Computed values

compound  symmetry  case  functional  remark  result
CuAu-ordered GaAlAs₂  P4̄m2, tetragonal  Ag at an interstitial site (Agᵢ), ordered alloy  DD-RSH-CAM  -  r_min(Ag–Ga), charge state q = +1 2.60 Å
the gas-phase dissociation IrCl2(NH2) → IrCl2 + NH2  -  -  CCSD(T)//ωB97X-D3(BJ)  not checked against measurements  D_0 2.72 eV
rutile TiO₂  -  Cu at the Ti position (Cu(Ti)), charge -1, spin 1, about D2h symmetry, nucleus: Ti with 6 O at 1.90 to 1.99 Å, 2.92 Å from the atom with the most spin, mean of 2 alike  hybrid DFT (HSE06)  not checked against measurements  ⁴⁷Ti quadrupolar coupling constant -18.8 MHz; EFG asymmetry parameter η 0.75
InAl₇N₈  Cm, monoclinic  Li at an interstitial site (Liᵢ), ordered alloy phase, element-referenced lithium chemical potential: -0.84 eV  r²SCAN with HSE06 band edges + a hydrogenic model with r²SCAN's band mass  a lower state may be missing; not checked against measurements  formation energy E_f of the defect with charge 0 for a Fermi level at the top of the valence band 3.53 eV
α-cristobalite SiO₂(101) with OSiMe3 and OH coverages of 2.4 and 2.4 nm⁻²  -  surface Si atom (bonded to O and 2 C, and to O of the adsorbate; 1.4 Å below the adsorbate-free surface's top heavy atom) beside reacted acetylacetone (enol) (turned into C6H11O2 (with CH3 from the slab, on Si)), adsorbed at an areal density of 0.61/nm²  r²SCAN ΔSCF on r²SCAN+rVV10 geometries  its lab check passed, but had no case like this; one of several forms of this termination; other products may be lower  silicon 2p3/2 ionisation energy referred to the adsorbate-free surface's vacuum level after calibration against a single measured line 106.35 eV; Si 2p3/2 binding energy shift relative to the substrate peak -1.49 eV; initial-state component of the Si 2p3/2 binding energy shift with respect to the substrate line -1.22 eV; final-state (screening) contribution to the Si 2p3/2 binding energy shift from the substrate line -0.27 eV
beta-Si₃N₄  -  P at the Si position (P(Si)), +1 charge state, excluding phonon scattering by free carriers, isotropic average  HSE06 (partly with r²SCAN force constants) + T-matrix and Boltzmann transport  the same calculation in r2SCAN missed its lab check on dopants that give free carriers; the defect's scattering is probably a little low; this method makes the pure crystal's conductivity far too high  κ_lat(300 K) at a defect concentration of 1×10¹⁷ cm⁻³ 204 W/m-K; κph (T = 300 K, n_def = 1 × 10¹⁸ cm⁻³) 204 W/m-K; lattice heat conductivity for 1 × 10¹⁹ defects per cubic centimeter at 300 K 202 W/m-K; lattice contribution to the thermal conductivity at 300 K with 1 × 10²⁰ defects per cm³ 187 W/m-K; κL at 300 K with 1 × 10²¹ defects/cm³ 126 W/m-K
Rh(CH₂CHCH₂)(CO)₂* fragmentation step giving Rh(CO)₂* + CH₂CHCH₂* on a RhAl(110) slab with an Al/Rh mixed termination  -  -  harmonic transition-state theory on r²SCAN+rVV10//rev-vdW-DF2  the same calculation in rev-vdW-DF2 missed its lab check on barriers  log10 kf(200 °C) in s⁻¹ 8.8; log10 kf(300 °C) in s⁻¹ 9.6; log10 kf(400 °C) in s⁻¹ 10.2; log10 kb (s⁻¹ per site, unit coverages) at 300 °C 6.5; log10 of the reactive sticking coefficient at 300 °C 0.0
gas-phase reaction ZrCl(OiPr)3 → Zr(OiPr)3 + Cl  -  -  a collision-limit estimate on ωB97M(2)//PBE0-D3(BJ)  not checked against measurements  log10 of an upper bound on the high-pressure rate constant in s⁻¹ at 200 °C -37.7; log10 of an upper bound on the high-pressure rate constant in s⁻¹ at 300 °C -27.9; log10 of an upper bound on the high-pressure rate constant in s⁻¹ at 400 °C -21.1
clean (101̄0) surface of AlN  -  C atom (bonded to 3 H and C) of intact adsorbed EtOH, adsorbed at an areal density of 1.08/nm²  HSE06 ΔSCF on r²SCAN+rVV10 geometries  its lab check passed, but had no case like this; at best metastable, as a reacted form is lower  carbon 1s ionisation energy referred to the adsorbate-free surface's vacuum level after calibration against a single measured line 290.69 eV
In-Ga-Zn oxide (amorphous, 1:3:2 metal atomic ratio)  -  Ga atom (bonded to 4 O at 1.81 to 1.92 Å) (the lower in coupling of 2 such), undefected host, quenched structure no. 5  LAK on r²SCAN geometries  such values missed their lab check; a learned potential made the glass  quadrupole interaction constant C_Q of the ⁷¹Ga nucleus 18.6 MHz
bare Si(100), with buckled dimers (p(2×2))  -  AsH3 adsorbed, 1.18 nm² cell  r²SCAN+rVV10  -  shift in the slab cell's dipole moment caused by adsorption (positive end towards vacuum counted as positive) 0.49 e Å; vibrational zero-point term in the adsorption energy 0.07 eV; adsorption entropy ΔS_ads at 250 °C and 1 bar, harmonic approximation -140 J/(mol K)
Cu  Fm3̄m, cubic  Cl_Cu–F_Cu defect pair, 108-site supercell, 2.67 Å apart, on lattice sites 2.53 Å apart, sharing no host neighbours  PBEsol on rescaled r²SCAN geometries  the same calculation in r2SCAN missed its lab check on indium's pairs in Cu and Ag  E_bind (> 0 attractive, < 0 repulsive) 0.718 eV
gas-phase dissociative ionization e⁻ + Mo(iPr)F5 → Mo(iPr)F4⁺ (as loosely held pieces) + F + 2 e⁻  -  -  PBE0-D3(BJ)//ωB97X-D3(BJ)  not checked against measurements; a ground state's spin is unsure; DFT may falsely share the charge between the ion's pieces  0 K thermochemical threshold energy 11.90 eV
gas-phase reaction ZrCp(OEt)3 → ZrCp(OEt)2 + OEt  -  -  a collision-limit estimate on ωB97M-V//PBE0-D3(BJ)  not checked against measurements  log10 of an upper bound on the high-pressure rate constant in s⁻¹ at 200 °C -28.4; log10 of an upper bound on the high-pressure rate constant in s⁻¹ at 300 °C -19.9; log10 of an upper bound on the high-pressure rate constant in s⁻¹ at 400 °C -13.9
bare Rh(111)  -  C atom (in C2H5Zn; bonded to 3 H and C) of reacted ZnEt2 (split into C2H5Zn (on Rh) and C2H5 (on Rh)), coverage 1.01 per nm²  r²SCAN ΔSCF on r²SCAN+rVV10 geometries  not checked against measurements; other products may be lower; the hole is probably overscreened in this small cell; a charge-transfer final state, so the main line may lie higher  C 1s core-level shift vs. C bonded to 3 H and C in gaseous DEZ (adsorbate-free surface work function added) -0.94 eV; final-state (screening) part of the C 1s shift (relative to C bonded to 3 H and C in gaseous ZnEt2, after adding the adsorbate-free surface's work function) -1.65 eV
gas-phase protolysis Pt(CH3)2(cod) + CH3OH → Pt(CH3O)(CH3)(cod) + CH4  -  cod: 1,5-cyclooctadiene  transition-state theory with Eckart tunneling on ωB97M-V//ωB97X-D3(BJ)  this method missed its lab check on rates  decadic logarithm of the fraction of reactive collisions in the infinite-pressure limit at 100 °C -23.0; decadic logarithm of the fraction of reactive collisions in the infinite-pressure limit at 200 °C -19.5; decadic logarithm of the fraction of reactive collisions in the infinite-pressure limit at 300 °C -17.1; decadic logarithm of the fraction of reactive collisions in the infinite-pressure limit at 400 °C -15.4